First-principles data

MgZn3Zr in Cmcm, no. 63, (001) surface plane, MgZn3Zr termination above MgZn3Zr; DFT-r2SCAN; work function: 4.41 eV